DFT results

According to PBE, H incorporated on the F sublattice (H_F) in CrF3 (space group R-3c, rhombohedral) (site fraction 1/24) has a lattice constant a of 5.037 Å, a c-axis length of 13.32 Å, a mean distance between the dopant and its 2 nearest neighbours of 1.802 Å and a per-atom volume change ΔV/V_0 of -0.700 %.